First-principles data

* hexagonal WC: r2SCAN meta-GGA calculated band gap 0.00 eV [experiment: band gap 0 eV (a metal, no gap)]
* Mg₂HgZn₂Se₅ [I-4m2, No. 119]: phonons at Γ and the response to a field (r2SCAN+rVV10) static permittivity, as AMSET was given it 10.6, polar phonon's effective energy 17 meV
* FeZrSbO₆ [P312, No. 149]: derived from Berry phases for the Born charges (r2SCAN) largest principal Born charge of Zr 6.83 e
* AlSe [P6₃/mmc, No. 194], temperature: 300, grain: 20: r2SCAN+rVV10 lattice thermal conductivity along c at 300 K by the Boltzmann equation in r2SCAN 1.99 W/(m K)
* PbSi₃ (111) [P-4m2, No. 115]: r2SCAN meta-GGA surface energy 0.77 J/m2
* Sc₁₁Se₁₂ [Cmmm, No. 65]: r2SCAN meta-GGA calculated band gap 0.00 eV
* Mg₂WN₃ [C2/c, No. 15]: r2SCAN meta-GGA magnetic moment 0.00 μB/atom
* Sc2MgGe2 [P4/mbm], (210) surface: r2SCAN meta-GGA surface energy 1.42 J/m2
* Y₄AsTe₃ [Cmmm, No. 65]: r2SCAN+rVV10 shear modulus 38 GPa, Young's modulus 97 GPa
* AgHg₂GaS₄ [Pmn2₁, No. 31]: MPB, on r2SCAN with the gap of HSE06 shortest wavelength at which a waveguide's dispersion is anomalous 1249 nm
* LiNbO3-type ZnTiO3 [R3c]: HSE06 hybrid DFT calculated band gap 4.56 eV [experiment: ZnTiO3 (R-3): band gap 3.1 eV]
* Zr₅Pb₃O [P6₃/mcm, No. 193]: r2SCAN meta-GGA shear modulus 49 GPa, Young's modulus 129 GPa
* Y₆WO₁₂ [R-3, No. 148]: r2SCAN meta-GGA static dielectric constant 22.6
* AgCu₂SbTe₄ (312) [I-42m, No. 121]: r2SCAN+rVV10 surface energy 0.45 J/m2
* LaPd₆Cu₆ [Immm, No. 71]: r2SCAN meta-GGA mean ε2 of the transitions between bands from 800 to 2500 nm 36.5, mean absorption of a small sphere in water from 700 to 1350 nm 5.5 μm² per μm³, mean absorption of a small sphere in water from 400 to 700 nm 16.0 μm² per μm³
* MgZn2O3 [Imm2]: r2SCAN meta-GGA largest coupling of a longitudinal thickness vibration 5.3 %, largest longitudinal piezoelectric strain coefficient 6.5 pC/N, largest longitudinal piezoelectric stress coefficient 0.94 C/m², largest transverse coefficient e31,f of a clamped film 0.83 C/m², largest longitudinal piezoelectric voltage coefficient 85.7 mV m/N, largest harvesting figure e31,f²/ε 9.8 GPa
* SrHfGeO5 [C2/c]: PBE0 static dielectric constant 14.9
* hexagonal delafossite YCuO₂: r2SCAN meta-GGA density 5.00 g/cm³, energy above competing phases 20 meV/atom, cohesive energy 6.02 eV/atom
* Gd₃CuO₆ [P-1, No. 2], temperature: 300: r2SCAN+U (remark: without scattering by spins) lattice thermal conductivity in its best direction at 300 K by the Boltzmann equation in r2SCAN+U 3.75 W/(m K), mean lattice thermal conductivity with one isotope of each element at 300 K by the Boltzmann equation in r2SCAN+U 3.39 W/(m K), lattice thermal conductivity along a at 300 K by the Boltzmann equation in r2SCAN+U 3.54 W/(m K), lattice thermal conductivity along b at 300 K by the Boltzmann equation in r2SCAN+U 3.71 W/(m K), lattice thermal conductivity along c at 300 K by the Boltzmann equation in r2SCAN+U 2.96 W/(m K)
* ErMn₃Fe₃Sn₆ [P6mm, No. 183]: r2SCAN, with independent particles film's extinction coefficient k at 365 nm 2.73, film's refractive index n at 365 nm 2.68
* Er3RuC4 [Immm]: r2SCAN, from the optical spectrum plasma energy of the free electrons 3.36 eV
* MoIr₂ [Pnma, No. 62]: r2SCAN meta-GGA volume 14.5 Å³/atom
* SrMnS2 [Pnma]: r2SCAN+rVV10 magnetic moment 0.00 μB/atom
* Ti2TcIn [P4/mmm]: r2SCAN meta-GGA shear modulus 77 GPa, Young's modulus 198 GPa
* MgZn₃Te₄ [I-42m, No. 121]: derived from AMSET without the carriers' screening of phonons (r2SCAN's bands fitted to HSE06's, with spin-orbit coupling), and from the phonons' Boltzmann equation (r2SCAN+rVV10) peak figure of merit with holes at 600 K for the lattice scaled from 300 K 0.127
* ScZr₂Si₂ [P4/mbm, No. 127]: r2SCAN meta-GGA root-mean-square Fermi velocity 2.64 10⁵ m/s, plasma frequency along a 2.41 eV, plasma frequency along b 2.41 eV, plasma frequency along c 2.71 eV
* In₇Te₁₀ (21-31) [R32, No. 155]: r2SCAN meta-GGA (remark: perhaps lowered by a distortion) surface energy 0.32 J/m2
* xenotime-type DyAsO₄: DD-r2SCANH (remark: 4f levels left out) calculated band gap 7.80 eV
* YAuZn₁₁ [C2/m, No. 12]: r2SCAN meta-GGA bulk modulus 99 GPa
* GeTe [Pnma, No. 62]: r2SCAN meta-GGA bulk modulus 20 GPa [experiment: GeTe (R3m): bulk modulus 49.9 GPa]
* SrMg₂Ga₂N₄ [Cm, No. 8]: HSE06 hybrid DFT calculated band gap 2.99 eV
* Sr3Al2As4 [C2/c]: r2SCAN's bands fitted to HSE06's (with spin-orbit coupling) band gap of the bands used, in HSE06 with spin-orbit coupling 1.74 eV